Formula; Case; Functional; Remark; C_Q(⁹¹Zr) [MHz]
monoclinic zirconium dioxide; defect pair of titanium substituting for zirconium and the fluorine interstitial (Ti_Zr–Fᵢ), charge -2, spin 1/2, about C1 symmetry, nucleus: Zr with 7 O at 2.03 to 2.33 Å, 3.74 Å from the atom with the most spin; r2SCAN on HSE06 geometries; not checked against measurements; -34.7